Computed values

Formula, Symmetry, Case, Method, Remark, Result
Nb3TaO8, C222, ε_biax = +1% in the (100) plane, PET-OMat-S (machine-learned potential), -, volume 13 Å³/atom
Na2YTe2F, Cmmm, -, PBE, -, hole mass (harmonic mean over directions) 0.679 m_e
GePb3C3Sn, Pm, -, PBEsol, -, density of states within about 0.2 eV of the Fermi level 0.189 states/eV per atom
Li2HfF6, P-31m, -, r2SCAN, doubtful, electron effective mass 4.62 m_e
InAlSb2, P-4m2, [001] axis strained uniaxially by +1.6%, r2SCAN, -, "hole mass (harmonic mean over directions) 0.118 m_e; energy relative to the unstrained cell 1.272 meV/atom; uniaxial stress, positive in tension 0.808 GPa"
KAg2PS4, I-42m, -, MACE-MPA-0 (machine-learned potential), -, lowest optical phonon at the zone centre (negative if imaginary) 20.67 cm⁻¹
Co6GeSi, P4/mmm, -, PET-OMat-S (machine-learned potential), -, lowest optical phonon at the zone centre (negative if imaginary) 120.0 cm⁻¹
Ti3Ru2Al3, Pmm2, [100] axis strained uniaxially by +1.6%, r2SCAN, -, density of states within about 0.2 eV of the Fermi level 0.590 states/eV per atom; spin polarisation near the Fermi level 2.68 %; largest spin moment on one atom 0.831 μB